1. Cu2Al2Te3S (C2): derived from HSE06, and from the study of doping limits (r2SCAN+rVV10, against HSE06's band edges) energy difference between the n-type and p-type doping limits 1.06 eV
2. CsGe (P-43n): derived from HSE06, and from the study of doping limits (r2SCAN, against HSE06's band edges) energy difference between the n-type and p-type doping limits 1.82 eV
3. Mg7CaSi8As16 (P1): derived from HSE06, and from the study of doping limits (r2SCAN, against HSE06's band edges) energy difference between the n-type and p-type doping limits 0.39 eV
4. AgZn2AlTe4 (I-42m): derived from HSE06, and from the study of doping limits (r2SCAN, against HSE06's band edges) energy difference between the n-type and p-type doping limits 1.00 eV
5. AlGaS2 (R3m): derived from HSE06, and from the study of doping limits (r2SCAN+rVV10, against HSE06's band edges) energy difference between the n-type and p-type doping limits 2.41 eV
6. Mg6Sb2Te3 (Imm2): derived from HSE06, and from the study of doping limits (r2SCAN+rVV10, against HSE06's band edges) energy difference between the n-type and p-type doping limits 0.54 eV
7. Zn4PSeSCl (Pc): derived from HSE06, and from the study of doping limits (r2SCAN, against HSE06's band edges) energy difference between the n-type and p-type doping limits 0.50 eV
8. NaMg2GaTe4 (I-42m): derived from HSE06, and from the study of doping limits (r2SCAN+rVV10, against HSE06's band edges) energy difference between the n-type and p-type doping limits 0.94 eV